DFT results

Crystal  System  Functional  Remark  Result
amorphous ternary oxide containing indium and gallium in a mole ratio of 2 to 1  Ga atom (bonded to 5 O; 3.67 Å from the defect) at an O vacancy holding one H (charge +1; as H on metal; the missing O was bonded to 3 In and 1 Ga; nearest metals In at 2.1 Å, Ga at 2.1 Å, In at 2.4 Å, In at 2.6 Å and In at 3.3 Å)  DFT-r2SCAN  not checked against measurements; a learned potential made the glass; without the cell's charged background, about 0.2 eV higher per unit of positive charge; with the core hole its sign may differ  initial-state Ga 1s binding energy relative to the average for gallium in the defect-free film -0.08 eV; defect-induced initial-state shift in the Ga 1s binding energy of the same atom 0.12 eV
amorphous 1:3:6 indium-gallium-zinc oxide  Ga atom (bonded to 4 O; 3.75 Å from the defect) at an O vacancy (charge +2; the missing O was bonded to 2 In, 1 Ga and 1 Zn; nearest metals In at 2.0 Å, Zn at 2.2 Å, Ga at 2.3 Å, In at 2.7 Å and Zn at 3.3 Å)  DFT-r2SCAN  not checked against measurements; a learned potential made the glass; includes a lasting rearrangement of the glass; without the cell's charged background, about 0.2 eV higher per unit of positive charge; with the core hole its sign may differ  initial-state Ga 1s binding energy relative to the average for gallium in the defect-free film -0.09 eV; defect-induced initial-state shift in the Ga 1s binding energy of the same atom 0.34 eV
amorphous In-Ga oxide (In:Ga = 1:1)  Ga atom (bonded to 4 O; 3.48 Å from the defect) at an O vacancy holding one H (charge +1; as H on metal; the missing O was bonded to 2 In and 2 Ga; nearest metals In at 2.2 Å, Ga at 2.4 Å, Ga at 2.4 Å, In at 2.8 Å and Ga at 3.4 Å)  DFT-r2SCAN  not checked against measurements; a learned potential made the glass; without the cell's charged background, about 0.2 eV higher per unit of positive charge; with the core hole its sign may differ  initial-state Ga 1s binding energy relative to the average for gallium in the defect-free film 0.08 eV; defect-induced initial-state shift in the Ga 1s binding energy of the same atom -0.01 eV
amorphous Ga2O3  Ga atom (bonded to 4 O; 3.48 Å from the defect) at interstitial H (charge -1; as H on metal; nearest metals Ga at 1.6 Å, Ga at 1.7 Å, Ga at 2.5 Å, Ga at 2.6 Å and Ga at 3.2 Å)  DFT-r2SCAN  not checked against measurements; a learned potential made the glass; usually not the lowest form at this charge; without the cell's charged background, about 0.2 eV higher per unit of positive charge; with the core hole its sign may differ  initial-state Ga 1s binding energy relative to the average for gallium in the defect-free film 0.28 eV; defect-induced initial-state shift in the Ga 1s binding energy of the same atom -0.30 eV
amorphous ternary oxide containing indium and gallium in a mole ratio of 1 to 2  Ga atom (bonded to 5 O; 3.72 Å from the defect) at interstitial H (charge -1; as H on metal; nearest metals Ga at 1.5 Å, Ga at 2.2 Å, Ga at 2.8 Å, Ga at 3.1 Å and Ga at 3.7 Å)  DFT-r2SCAN  not checked against measurements; a learned potential made the glass; usually not the lowest form at this charge; includes a lasting rearrangement of the glass; without the cell's charged background, about 0.2 eV higher per unit of positive charge; with the core hole its sign may differ  initial-state Ga 1s binding energy relative to the average for gallium in the defect-free film -0.41 eV; defect-induced initial-state shift in the Ga 1s binding energy of the same atom -0.02 eV
amorphous 2:3:1 indium-gallium-zinc oxide  Ga atom (bonded to 4 O; 2.08 Å from the defect) at an O vacancy holding one H (charge -1; as H on metal; the missing O was bonded to 1 In, 2 Ga and 1 Zn; nearest metals Zn at 1.5 Å, Ga at 1.8 Å, Ga at 2.1 Å, Zn at 2.6 Å and In at 3.6 Å)  DFT-r2SCAN  not checked against measurements; a learned potential made the glass; metals trap two of the electrons, and in HSE06 such forms are almost never as stable as charge +1; without the cell's charged background, about 0.2 eV higher per unit of positive charge; with the core hole its sign may differ  initial-state Ga 1s binding energy relative to the average for gallium in the defect-free film -0.12 eV; defect-induced initial-state shift in the Ga 1s binding energy of the same atom -0.23 eV
InGaZnO4 in a low-density amorphous state at 5.24 g/cm³  Ga atom (bonded to 4 O; 3.10 Å from the defect) at interstitial H (charge +1; as a hydroxyl; nearest metals In at 2.6 Å, In at 2.7 Å, Ga at 3.0 Å, Ga at 3.1 Å and Zn at 3.1 Å)  DFT-r2SCAN  not checked against measurements; a learned potential made the glass; without the cell's charged background, about 0.2 eV higher per unit of positive charge; with the core hole its sign may differ  initial-state Ga 1s binding energy relative to the average for gallium in the defect-free film 0.29 eV; defect-induced initial-state shift in the Ga 1s binding energy of the same atom 0.24 eV
amorphous 2:1:3 indium-gallium-zinc oxide  Ga atom (neighbours O at 1.86, 1.91, 1.96, 1.99 and 2.02 Å; nearest metal Ga at 2.94 Å), defect-free, quenched sample 1  DFT-r2SCAN  not checked against measurements; a learned potential made the glass  initial-state Ga 1s binding energy relative to the average for gallium in the defect-free film 0.04 eV
amorphous 5:1:3 indium-gallium-zinc oxide  Ga atom (bonded to 4 O and 1 H; to 4 O without the defect; 2.04 Å from the defect) at interstitial H (charge -1; as H on metal; nearest metals In at 1.8 Å, Ga at 2.0 Å, Ga at 2.6 Å, Zn at 2.8 Å and In at 3.4 Å)  DFT-r2SCAN  not checked against measurements; a learned potential made the glass; usually not the lowest form at this charge; without the cell's charged background, about 0.2 eV higher per unit of positive charge; with the core hole its sign may differ  initial-state Ga 1s binding energy relative to the average for gallium in the defect-free film -0.27 eV; defect-induced initial-state shift in the Ga 1s binding energy of the same atom 0.01 eV
amorphous 2:1:2 indium-gallium-zinc oxide  Ga atom (bonded to 4 O; 2.83 Å from the defect) at an O vacancy (charge +2; the missing O was bonded to 2 Ga and 1 Zn; nearest metals Zn at 2.1 Å, Ga at 2.3 Å, Ga at 2.8 Å, Zn at 3.1 Å and In at 3.1 Å)  DFT-r2SCAN  not checked against measurements; a learned potential made the glass; without the cell's charged background, about 0.2 eV higher per unit of positive charge; with the core hole its sign may differ  initial-state Ga 1s binding energy relative to the average for gallium in the defect-free film 0.43 eV; defect-induced initial-state shift in the Ga 1s binding energy of the same atom 0.24 eV
amorphous 2:1:1 indium-gallium-zinc oxide  Ga atom (bonded to 4 O; 2.87 Å from the defect) at an O vacancy (charge +2; the missing O was bonded to 2 In and 1 Ga; nearest metals In at 2.2 Å, Ga at 2.9 Å, Zn at 3.2 Å, In at 3.4 Å and Ga at 3.8 Å)  DFT-r2SCAN  not checked against measurements; a learned potential made the glass; without the cell's charged background, about 0.2 eV higher per unit of positive charge; with the core hole its sign may differ  initial-state Ga 1s binding energy relative to the average for gallium in the defect-free film -0.11 eV; defect-induced initial-state shift in the Ga 1s binding energy of the same atom 0.05 eV
amorphous 3:1:2 indium-gallium-zinc oxide  Ga atom (bonded to 4 O; 3.51 Å from the defect) at an O vacancy (charge +2; the missing O was bonded to 1 In and 3 Zn; nearest metals Zn at 2.2 Å, In at 2.3 Å, Zn at 2.5 Å, Zn at 2.5 Å and Zn at 3.4 Å)  DFT-r2SCAN  not checked against measurements; a learned potential made the glass; without the cell's charged background, about 0.2 eV higher per unit of positive charge; with the core hole its sign may differ  initial-state Ga 1s binding energy relative to the average for gallium in the defect-free film -0.24 eV; defect-induced initial-state shift in the Ga 1s binding energy of the same atom 0.06 eV
amorphous ternary oxide containing gallium and zinc in a mole ratio of 1 to 2  Ga atom (neighbours O at 1.79, 1.84 and 1.86 Å; H at 1.65 Å; nearest metal Zn at 2.98 Å; 1.65 Å from the defect) at an O vacancy holding one H (charge +1; as H on metal; the missing O was bonded to 2 Ga and 1 Zn; nearest metals Ga at 1.8 Å, Zn at 1.9 Å, Zn at 2.5 Å, Ga at 3.2 Å and Zn at 3.6 Å)  DFT-r2SCAN  not checked against measurements; a learned potential made the glass; includes a lasting rearrangement of the glass; without the cell's charged background, about 0.2 eV higher per unit of positive charge; with the core hole its sign may differ  initial-state Ga 1s binding energy relative to the average for gallium in the defect-free film 0.13 eV; defect-induced initial-state shift in the Ga 1s binding energy of the same atom 0.37 eV
amorphous ternary oxide containing indium and gallium in a mole ratio of 1 to 5  Ga atom (bonded to 4 O; 3.86 Å from the defect) at an O vacancy (charge 0; the missing O was bonded to 3 Ga; nearest metals Ga at 1.5 Å, Ga at 1.6 Å, Ga at 2.2 Å, Ga at 3.5 Å and Ga at 3.9 Å)  DFT-r2SCAN  not checked against measurements; a learned potential made the glass; with the core hole its sign may differ  initial-state Ga 1s binding energy relative to the average for gallium in the defect-free film 0.56 eV; defect-induced initial-state shift in the Ga 1s binding energy of the same atom 0.14 eV
amorphous 4:2:3 indium-gallium-zinc oxide  Ga atom (bonded to 4 O; 3.83 Å from the defect) at an O vacancy holding one H (charge +1; as H on metal; the missing O was bonded to 2 In and 2 Ga; nearest metals Ga at 1.8 Å, Ga at 2.1 Å, In at 2.5 Å, In at 2.5 Å and Zn at 3.2 Å)  DFT-r2SCAN  not checked against measurements; a learned potential made the glass; without the cell's charged background, about 0.2 eV higher per unit of positive charge; with the core hole its sign may differ  initial-state Ga 1s binding energy relative to the average for gallium in the defect-free film 0.03 eV; defect-induced initial-state shift in the Ga 1s binding energy of the same atom 0.24 eV
amorphous 1:3:2 indium-gallium-zinc oxide  Ga atom (bonded to 4 O; 3.80 Å from the defect) at interstitial H (charge -1; as a hydroxyl; nearest metals Ga at 2.4 Å, Zn at 2.6 Å, In at 2.9 Å, Zn at 3.0 Å and Zn at 3.0 Å)  DFT-r2SCAN  not checked against measurements; a learned potential made the glass; metals trap two of the electrons, and in HSE06 such forms are almost never as stable as charge +1; includes a lasting rearrangement of the glass; without the cell's charged background, about 0.2 eV higher per unit of positive charge; with the core hole its sign may differ  initial-state Ga 1s binding energy relative to the average for gallium in the defect-free film 0.36 eV; defect-induced initial-state shift in the Ga 1s binding energy of the same atom 0.07 eV
amorphous 1:1:2 indium-gallium-zinc oxide  Ga atom (neighbours O at 1.80, 1.81, 1.86 and 1.94 Å; nearest metal Zn at 3.16 Å; 2.41 Å from the defect) at interstitial H (charge +1; as a hydroxyl; nearest metals Ga at 2.4 Å, Zn at 2.5 Å, Zn at 2.6 Å, Zn at 2.8 Å and Ga at 2.9 Å)  DFT-r2SCAN  not checked against measurements; a learned potential made the glass; without the cell's charged background, about 0.2 eV higher per unit of positive charge; with the core hole its sign may differ  initial-state Ga 1s binding energy relative to the average for gallium in the defect-free film 0.17 eV; defect-induced initial-state shift in the Ga 1s binding energy of the same atom 0.47 eV
amorphous 2:2:1 indium-gallium-zinc oxide  Ga atom (bonded to 4 O; 3.25 Å from the defect) at interstitial H (charge -1; as a hydroxyl; nearest metals Ga at 2.3 Å, In at 2.4 Å, In at 2.4 Å, Zn at 2.5 Å and Ga at 2.5 Å)  DFT-r2SCAN  not checked against measurements; a learned potential made the glass; it may ionize in a larger cell; metals trap two of the electrons, and in HSE06 such forms are almost never as stable as charge +1; without the cell's charged background, about 0.2 eV higher per unit of positive charge; with the core hole its sign may differ  initial-state Ga 1s binding energy relative to the average for gallium in the defect-free film -0.08 eV; defect-induced initial-state shift in the Ga 1s binding energy of the same atom 0.12 eV
amorphous ternary oxide containing gallium and zinc in a mole ratio of 5 to 1  Ga atom (neighbours O at 1.84, 1.84 and 1.85 Å; H at 1.57 Å; nearest metal Ga at 3.08 Å; 1.57 Å from the defect) at interstitial H (charge -1; as H on metal; nearest metals Ga at 1.6 Å, Ga at 2.1 Å, Ga at 3.0 Å, Ga at 3.1 Å and Zn at 3.3 Å)  DFT-r2SCAN  not checked against measurements; a learned potential made the glass; usually not the lowest form at this charge; includes a lasting rearrangement of the glass; without the cell's charged background, about 0.2 eV higher per unit of positive charge; with the core hole its sign may differ  initial-state Ga 1s binding energy relative to the average for gallium in the defect-free film 0.29 eV; defect-induced initial-state shift in the Ga 1s binding energy of the same atom 0.03 eV
amorphous 1:2:1 indium-gallium-zinc oxide  Ga atom (bonded to 4 O; 2.20 Å from the defect) at an O vacancy holding one H (charge +1; as H on metal; the missing O was bonded to 3 In and 1 Ga; nearest metals In at 1.9 Å, In at 2.5 Å, In at 2.6 Å, Ga at 2.7 Å and Zn at 3.0 Å)  DFT-r2SCAN  not checked against measurements; a learned potential made the glass; includes a lasting rearrangement of the glass; without the cell's charged background, about 0.2 eV higher per unit of positive charge; with the core hole its sign may differ  initial-state Ga 1s binding energy relative to the average for gallium in the defect-free film 0.25 eV; defect-induced initial-state shift in the Ga 1s binding energy of the same atom 0.03 eV
amorphous 10:1:1 indium-gallium-zinc oxide  Ga atom (bonded to 4 O; 3.67 Å from the defect) at an O vacancy holding one H (charge +1; as H on metal; the missing O was bonded to 3 In; nearest metals In at 1.8 Å, In at 2.2 Å, In at 2.3 Å, In at 3.2 Å and In at 3.6 Å)  DFT-r2SCAN  not checked against measurements; a learned potential made the glass; without the cell's charged background, about 0.2 eV higher per unit of positive charge; with the core hole its sign may differ  initial-state Ga 1s binding energy relative to the average for gallium in the defect-free film 0.39 eV; defect-induced initial-state shift in the Ga 1s binding energy of the same atom 0.08 eV
amorphous 1:4:1 indium-gallium-zinc oxide  Ga atom (bonded to 4 O; 2.60 Å from the defect) at interstitial H (charge +1; as a hydroxyl; nearest metals Ga at 2.4 Å, Ga at 2.5 Å, Ga at 2.6 Å, Ga at 2.6 Å and In at 2.7 Å)  DFT-r2SCAN  not checked against measurements; a learned potential made the glass; without the cell's charged background, about 0.2 eV higher per unit of positive charge; with the core hole its sign may differ  initial-state Ga 1s binding energy relative to the average for gallium in the defect-free film 0.34 eV; defect-induced initial-state shift in the Ga 1s binding energy of the same atom 0.18 eV
amorphous In-Ga-Zn oxide (In:Ga:Zn = 3:2:1)  Ga atom (bonded to 4 O; 2.40 Å from the defect) at interstitial H (charge +1; as a hydroxyl; nearest metals Ga at 2.4 Å, Ga at 2.7 Å, In at 2.8 Å, Ga at 3.1 Å and Ga at 3.4 Å)  DFT-r2SCAN  not checked against measurements; a learned potential made the glass; without the cell's charged background, about 0.2 eV higher per unit of positive charge; with the core hole its sign may differ  initial-state Ga 1s binding energy relative to the average for gallium in the defect-free film 0.10 eV; defect-induced initial-state shift in the Ga 1s binding energy of the same atom 0.14 eV